Formula, Space group, Case, Functional, Result
CoPt2NiSi4, "Pm, #6", (001)-plane biaxial strain: +0.5%, PBE, d_max from Co to its first coordination shell 2.838 Å; ε⊥ (normal to the (001) plane) -0.437 %
Co5Pd3Si2Ge2, "Pmm2, #25", at a pressure of 4.5 GPa, PBE, d_max from Co to its first coordination shell 2.799 Å; ΔV/V0 -2.321 %